Simulation summary

formula  case  method  remark  result
Si(OEt)4 adsorbed on β-Si3N4(0001) with 6.0 F and 6.0 NH per nm²  coverage 0.67 × 10¹⁴ cm⁻², molecular state  r²SCAN+rVV10  -  total Bader charge summed over the adsorbate atoms, net of nuclear charge 0.05 e; vacuum level shift ΔE_vac due to adsorption -0.78 eV
BH3 adsorbed on OH-terminated amorphous HfO2 (6.7 OH nm⁻²)  coverage 0.84 × 10¹⁴ cm⁻², molecular state  r²SCAN+rVV10  one small patch, and a learned potential made the glass  total Bader charge summed over the adsorbate atoms, net of nuclear charge 0.05 e; vacuum level shift ΔE_vac due to adsorption 0.20 eV
adsorbed cyclo-C(CHCH)CHCHCHCH on the (111) surface of iridium  -  rev-vdW-DF2  -  q_Bader(ads) -0.34 e; work function shift on adsorption at 1 adsorbate per 1.03 nm² -1.29 eV; highest-frequency harmonic mode of the adsorbate 3102 1/cm
SiMe2(NMe2)2 adsorbed on a free monolayer of MoS2  coverage 0.72 per nm², intact  r²SCAN+rVV10  -  total Bader charge summed over the adsorbate atoms, net of nuclear charge 0.02 e; vacuum level shift ΔE_vac due to adsorption -0.24 eV
AlBrCl adsorbed on Al-terminated Al3Ta(110)  -  rev-vdW-DF2  -  q_Bader(ads) -0.43 e; work function shift on adsorption at 1 adsorbate per 1.4 nm² 0.23 eV; highest-frequency harmonic mode of the adsorbate 415 1/cm
H2S adsorbate on Si–H-functionalized α-cristobalite SiO2(101) (Si–H: 4.9 nm⁻²)  coverage 0.61 × 10¹⁴ cm⁻², molecular state  r²SCAN+rVV10  -  total Bader charge summed over the adsorbate atoms, net of nuclear charge 0.01 e; vacuum level shift ΔE_vac due to adsorption 0.18 eV
OH on Cl-precovered Mo(110) (5.3 Cl/nm²)  surface cell area 1.12 nm²  rev-vdW-DF2  -  q_Bader(ads) -0.60 e; ΔWF on adsorption -0.16 eV; highest-frequency harmonic mode of the adsorbate 3591 1/cm
O2 over fluorinated c-In2O3(111) (bixbyite, 3.4 F_br per nm²)  coverage 0.56 × 10¹⁴ cm⁻², molecular state  r²SCAN+rVV10  -  total Bader charge summed over the adsorbate atoms, net of nuclear charge -0.01 e; vacuum level shift ΔE_vac due to adsorption -0.08 eV; absolute net spin population of the adsorbate from Hirshfeld analysis 1.95 μ_B
CH3C(O)2CHC(CH3)O adsorbed on the Cu(111) surface  -  rev-vdW-DF2  -  q_Bader(ads) -1.66 e; work function shift on adsorption at 1 adsorbate per 0.9 nm² -0.47 eV; highest-frequency harmonic mode of the adsorbate 3092 1/cm
SiCl4 adsorbed on bare InAs(110)  coverage 0.64 per nm², intact  r²SCAN+rVV10  at best metastable, as a reacted form is lower in r2SCAN+rVV10  total Bader charge summed over the adsorbate atoms, net of nuclear charge -0.03 e; vacuum level shift ΔE_vac due to adsorption -0.27 eV
tricarbonyl(1,3-cyclohexadiene)ruthenium adsorbed on amorphous Al2O3 with 7.2 OH per nm²  coverage 0.90 × 10¹⁴ cm⁻², molecular state  r²SCAN+rVV10  one small patch, and a learned potential made the glass; the surface is metastable, as it has a lower form  total Bader charge summed over the adsorbate atoms, net of nuclear charge -0.02 e; vacuum level shift ΔE_vac due to adsorption -0.46 eV
(CH3)3CN on Si-terminated tetragonal WSi2(112)  -  rev-vdW-DF2  -  q_Bader(ads) -1.43 e; work function shift on adsorption at 1 adsorbate per 1.24 nm² -0.54 eV; highest-frequency harmonic mode of the adsorbate 3017 1/cm
CoCp(CO)2 adsorbed on bare AlN(10-10)  coverage 1.08 × 10¹⁴ cm⁻², molecular state  r²SCAN+rVV10  -  total Bader charge summed over the adsorbate atoms, net of nuclear charge -0.63 e; vacuum level shift ΔE_vac due to adsorption -0.64 eV
SiMe3(NMe2) adsorbed on Si(100)-(2×1), with one H on each dimer atom  coverage 0.85 × 10¹⁴ cm⁻², molecular state  r²SCAN+rVV10  -  total Bader charge summed over the adsorbate atoms, net of nuclear charge 0.02 e; vacuum level shift ΔE_vac due to adsorption -0.19 eV
CH3CHC adsorbed on Ru(0001)  -  rev-vdW-DF2  -  q_Bader(ads) -0.50 e; work function shift on adsorption at 1 adsorbate per 1.02 nm² -0.41 eV; highest-frequency harmonic mode of the adsorbate 3001 1/cm
SiH2Br adsorbed on C49 TiSi2(021) with Si termination (a < c < b setting)  -  rev-vdW-DF2  -  q_Bader(ads) -0.26 e; work function shift on adsorption at 1 adsorbate per 1.36 nm² -0.06 eV; highest-frequency harmonic mode of the adsorbate 2169 1/cm